Computed values

Be2SSe in I-42d, -1% biaxial strain in the (100) plane by GLLB-SC => calculated smallest direct gap 4.311 eV